Calculated properties

We ran DFT-PBEsol on ordered Mg$_{2}$Zn$_{1.5}$Hg$_{0.5}$La (Amm2, No. 38) and found that its volumetric mass density is 5.590 g/cm3, its mean nearest-neighbour (NN) spacing is 2.781 Å, its lattice parameter along the a axis is 6.146 Å, its unit-cell parameter b is 6.154 Å, its cell parameter along the c axis is 12.12 Å and its Zn–neighbour distance averaged over the 5 closest atoms is 2.734 Å.